Calculated properties

Ga2Te3Se2 (space group C2/m)
functional: rVV10
mean electron mass: 0.35 electron masses